Q: What does LAK with a full core hole on r2SCAN geometries give for an O atom (neighbours Ga at 1.90 Å (which has 5 O), In at 2.03 Å (4 O), In at 2.04 Å (5 O)) in amorphous In-Ga-O with In:Ga = 2:1 (sample 1, generated by quenching, no defect introduced, smeared by 1 eV, energy axis anchored to the peak position measured for ZnO) (remark: such values missed their lab check; a learned potential made the glass)?
A: The O K-edge absorption onset at a cross section of 0.25 Mb is 531.79 eV, the spectral centroid E$_c$ of the oxygen K-edge absorption in the range 528 to 548 eV is 538.83 eV, the location of the 1st of 5 maxima in the O K-edge absorption cross-section is 533.1 eV, the position of the 2nd of 5 oxygen K-edge absorption peaks is 535.3 eV, the O K-edge absorption peak energy (3rd of 5 peaks) is 538.0 eV and the energy position of peak 4 of 5 in the O K-edge X-ray absorption near-edge structure is 541.5 eV.

Q: What does r2SCAN with a full core hole give for an O atom (neighbours Ga at 1.86 Å (which has 4 O), Ga at 1.88 Å (4 O), Zn at 2.04 Å (4 O); 3.5 Å from the defect) at an O vacancy (charge 0; the missing O was bonded to 2 Ga and 1 Zn; nearest metals Ga at 1.2 Å, Ga at 1.7 Å, Zn at 2.7 Å, Ga at 3.1 Å and Zn at 3.3 Å) in amorphous Ga-Zn oxide (Ga:Zn = 1:1) (1 eV broadening, energy scale calibrated to ZnO's measured peak) (remark: such values missed their lab check; a learned potential made the glass)?
A: The O K-edge absorption onset at a cross section of 0.25 Mb is 532.72 eV, the spectral centroid E$_c$ of the oxygen K-edge absorption in the range 528 to 548 eV is 538.35 eV, the location of the 1st of 3 maxima in the O K-edge absorption cross-section is 534.7 eV, the position of the 2nd of 3 oxygen K-edge absorption peaks is 537.1 eV and the O K-edge absorption peak energy (3rd of 3 peaks) is 540.9 eV.

Q: What does r2SCAN with half a core hole give for an O atom (neighbours Zn at 2.08 Å (which has 4 O), In at 2.15 Å (6 O), In at 2.18 Å (6 O), In at 2.23 Å (6 O); 2.7 Å from the defect) at an O vacancy (charge +2; the missing O was bonded to 1 Ga and 3 Zn; nearest metals Zn at 2.4 Å, Zn at 2.5 Å, Zn at 2.6 Å, Ga at 2.7 Å and In at 3.1 Å) in a-In–Ga–Zn–O with cation ratio In:Ga:Zn = 3:2:1 (broadened by 1 eV, energy scale aligned to the experimental peak of ZnO) (remark: such values missed their lab check; a learned potential made the glass)?
A: The O K-edge absorption onset at a cross section of 0.25 Mb is 531.43 eV, the spectral centroid E$_c$ of the oxygen K-edge absorption in the range 528 to 548 eV is 538.30 eV, the location of the 1st of 2 maxima in the O K-edge absorption cross-section is 533.1 eV and the position of the 2nd of 2 oxygen K-edge absorption peaks is 540.1 eV.

Task: estimate the r2SCAN with half a core hole result for an O atom (neighbours Ga at 1.85 Å (which has 4 O), Ga at 1.89 Å (4 O), Ga at 2.05 Å (5 O); 2.8 Å from the defect) at an O vacancy (charge +2; the missing O was bonded to 1 In and 2 Ga; nearest metals In at 2.1 Å, Ga at 2.2 Å, Ga at 2.4 Å, Ga at 3.0 Å and Ga at 3.7 Å) in amorphous In-Ga-O with In:Ga = 1:2 (broadened by 1 eV, energy scale aligned to the experimental peak of ZnO) (remark: such values missed their lab check; a learned potential made the glass; includes a lasting rearrangement of the glass).
Answer: O K-edge absorption onset at a cross section of 0.25 Mb 532.27 eV, spectral centroid E$_c$ of the oxygen K-edge absorption in the range 528 to 548 eV 539.26 eV, location of the 1st of 4 maxima in the O K-edge absorption cross-section 535.0 eV, position of the 2nd of 4 oxygen K-edge absorption peaks 539.5 eV, O K-edge absorption peak energy (3rd of 4 peaks) 541.6 eV and energy position of peak 4 of 4 in the O K-edge X-ray absorption near-edge structure 546.0 eV

Task: estimate the LAK with a full core hole on r2SCAN geometries result for an O atom (of a hydroxyl; neighbours Zn at 2.11 Å (which has 4 O), In at 2.17 Å (5 O), In at 2.34 Å (6 O); H at 0.980 Å; 0.98 Å from the defect) at interstitial H (charge +1; as a hydroxyl; nearest metals Zn at 2.4 Å, In at 2.5 Å, Zn at 2.7 Å, In at 2.8 Å and Ga at 2.8 Å) in a-In–Ga–Zn–O with cation ratio In:Ga:Zn = 3:1:2 (broadened by 1 eV, energy scale aligned to the experimental peak of ZnO) (remark: such values missed their lab check; a learned potential made the glass).
Answer: O K-edge absorption onset at a cross section of 0.25 Mb 533.76 eV, spectral centroid E$_c$ of the oxygen K-edge absorption in the range 528 to 548 eV 538.74 eV, location of the 1st of 2 maxima in the O K-edge absorption cross-section 535.8 eV and position of the 2nd of 2 oxygen K-edge absorption peaks 538.2 eV

Q: What does r2SCAN with a full core hole give for an O atom (neighbours In at 2.07 Å (which has 5 O), In at 2.13 Å (6 O), In at 2.17 Å (5 O), In at 2.25 Å (5 O)) in amorphous In-Zn-O with In:Zn = 2:1 (sample 6, generated by quenching, no defect introduced, smeared by 1 eV, energy axis anchored to the peak position measured for ZnO) (remark: such values missed their lab check; a learned potential made the glass)?
A: The O K-edge absorption onset at a cross section of 0.25 Mb is 531.65 eV, the spectral centroid E$_c$ of the oxygen K-edge absorption in the range 528 to 548 eV is 538.62 eV, the location of the 1st of 3 maxima in the O K-edge absorption cross-section is 533.1 eV, the position of the 2nd of 3 oxygen K-edge absorption peaks is 537.4 eV and the O K-edge absorption peak energy (3rd of 3 peaks) is 544.3 eV.

Q: What does r2SCAN with half a core hole give for an O atom (neighbours Ga at 1.84 Å (which has 4 O), Ga at 1.88 Å (4 O), Zn at 1.95 Å (4 O)) in a-In–Ga–Zn–O with cation ratio In:Ga:Zn = 1:1:2 (sample 7, generated by quenching, no defect introduced, smeared by 1 eV, energy axis anchored to the peak position measured for ZnO) (remark: such values missed their lab check; a learned potential made the glass)?
A: The O K-edge absorption onset at a cross section of 0.25 Mb is 532.62 eV, the spectral centroid E$_c$ of the oxygen K-edge absorption in the range 528 to 548 eV is 539.16 eV, the location of the 1st of 3 maxima in the O K-edge absorption cross-section is 534.9 eV, the position of the 2nd of 3 oxygen K-edge absorption peaks is 537.6 eV and the O K-edge absorption peak energy (3rd of 3 peaks) is 540.8 eV.

Task: estimate the r2SCAN with half a core hole result for an O atom (neighbours Zn at 2.02 Å (which has 5 O), Zn at 2.13 Å (5 O), In at 2.17 Å (5 O), In at 2.19 Å (5 O); 2.45 Å from the defect) at an O vacancy (charge 0; the missing O was bonded to 2 In and 3 Zn; nearest metals Zn at 2.0 Å, In at 2.0 Å, Zn at 2.1 Å, In at 2.2 Å and Zn at 2.5 Å) in amorphous In-Zn oxide (In:Zn = 1:2) (1 eV broadening, energy scale calibrated to ZnO's measured peak) (remark: such values missed their lab check; a learned potential made the glass; it may ionize in a larger cell).
Answer: O K-edge absorption onset at a cross section of 0.25 Mb 531.00 eV, spectral centroid E$_c$ of the oxygen K-edge absorption in the range 528 to 548 eV 538.49 eV, location of the 1st of 2 maxima in the O K-edge absorption cross-section 533.2 eV and position of the 2nd of 2 oxygen K-edge absorption peaks 541.0 eV

Task: estimate the LAK with a full core hole on r2SCAN geometries result for an O atom (neighbours Zn at 2.01 Å (which has 4 O), Zn at 2.06 Å (4 O), In at 2.21 Å (5 O), In at 2.22 Å (5 O)) in amorphous InGaZnO$_4$ quenched at 270 K/ps (sample 8, generated by quenching, no defect introduced, smeared by 1 eV, energy axis anchored to the peak position measured for ZnO) (remark: such values missed their lab check; a learned potential made the glass).
Answer: O K-edge absorption onset at a cross section of 0.25 Mb 531.73 eV, spectral centroid E$_c$ of the oxygen K-edge absorption in the range 528 to 548 eV 538.16 eV, location of the 1st of 3 maxima in the O K-edge absorption cross-section 533.2 eV, position of the 2nd of 3 oxygen K-edge absorption peaks 536.8 eV and O K-edge absorption peak energy (3rd of 3 peaks) 542.4 eV

Q: What does r2SCAN with a full core hole give for an O atom (neighbours Zn at 1.89 Å (which has 4 O), Zn at 1.95 Å (4 O), Zn at 1.97 Å (4 O), Zn at 2.07 Å (4 O); 3.86 Å from the defect) at an O vacancy (charge 0; the missing O was bonded to 2 In and 2 Zn; nearest metals In at 1.5 Å, Zn at 2.0 Å, In at 2.5 Å, Zn at 2.5 Å and Zn at 3.3 Å) in amorphous In-Zn-O with In:Zn = 1:5 (broadened by 1 eV, energy scale aligned to the experimental peak of ZnO) (remark: such values missed their lab check; a learned potential made the glass; includes a lasting rearrangement of the glass)?
A: The O K-edge absorption onset at a cross section of 0.25 Mb is 532.03 eV, the spectral centroid E$_c$ of the oxygen K-edge absorption in the range 528 to 548 eV is 538.63 eV, the location of the 1st of 2 maxima in the O K-edge absorption cross-section is 535.8 eV and the position of the 2nd of 2 oxygen K-edge absorption peaks is 541.9 eV.

Task: estimate the r2SCAN with half a core hole result for the mean spectrum of 64 random O atoms in a-In–Ga–Zn–O with cation ratio In:Ga:Zn = 2:3:1 (without defects, with a broadening of 1 eV, energy calibration based on the measured peak position of ZnO) (remark: such values missed their lab check; a learned potential made the glass).
Answer: O K-edge absorption onset at a cross section of 0.25 Mb 532.07 eV, spectral centroid E$_c$ of the oxygen K-edge absorption in the range 528 to 548 eV 538.91 eV and oxygen K-shell absorption peak energy E$_p$ (only peak) 537.5 eV